Calculated properties

| Formula | Space group | Case | Theory | Remark | Result |
|---|---|---|---|---|---|
| K2MgSnSe4 (potassium magnesium tin selenide) | I-4 | - | rMGGAC | - | hole mass (harmonic mean over directions) 0.895 m_e |
| AuIrS2 | R-3m | - | PBEsol | - | hole mass (harmonic mean over directions) 0.584 m_e; shear modulus (Hill average) 38.86 GPa; Young's modulus (Hill average) 106.4 GPa; elastic constant C11 177.3 GPa; elastic constant C12 78.81 GPa |
| K2CuIrH6 (potassium copper iridium hydride) | P-3m1 | - | PBEsol | doubtful | hole mass (harmonic mean over directions) 1.783 m_e |
| MoInO4F | C2/m | - | PBEsol | doubtful | hole mass (harmonic mean over directions) 4.017 m_e |
| AlGaSnI6 (aluminum gallium tin iodide) | R3 | - | rVV10 | - | hole mass (harmonic mean over directions) 1.452 m_e; shear modulus (Hill average) 6.49 GPa; Young's modulus (Hill average) 16.74 GPa; elastic constant C11 26.06 GPa; elastic constant C12 8.86 GPa; elastic constant C13 7.38 GPa |
| Ba2SeH2 | I4/mmm | - | BEEF-vdW | doubtful | hole mass (harmonic mean over directions) 2.234 m_e |
| BiLi2Rb2Cs2Sb | Pm | - | TASK | doubtful | hole mass (harmonic mean over directions) 2.870 m_e |
| HgNa2SiS3Se | Cm | - | r2SCAN | doubtful | hole mass (harmonic mean over directions) 1.148 m_e |
| ordered Mg0.4Cd0.4Hg0.2Te | Imm2 | - | r2SCAN | - | hole mass (harmonic mean over directions) 0.283 m_e |
| YSc2In2N5 | I4/mmm | - | r2SCAN | - | hole mass (harmonic mean over directions) 0.368 m_e |
| Zn2MgS2Se | I-4m2 | - | WC | - | hole mass (harmonic mean over directions) 0.418 m_e |
| H4SnP2F2 | C2/m | - | vdW-DF3-opt2 | - | hole mass (harmonic mean over directions) 0.451 m_e |
| NaLi3Te2 | P-4m2 | - | WC | - | hole mass (harmonic mean over directions) 0.536 m_e |
| Sr3PbS4 (strontium lead sulfide) | P4/mmm | - | r2SCAN | - | hole mass (harmonic mean over directions) 0.255 m_e |
| CdZn4STe4 | Imm2 | - | r2SCAN | - | hole mass (harmonic mean over directions) 0.250 m_e |
| CdZn2S3 | I-4m2 | +2.25% biaxial strain in the (001) plane, other dimensions held | LDA | - | hole mass (harmonic mean over directions) 0.308 m_e; energy relative to the unstrained cell 10.24 meV/atom; mean in-plane stress, positive in tension 3.378 GPa |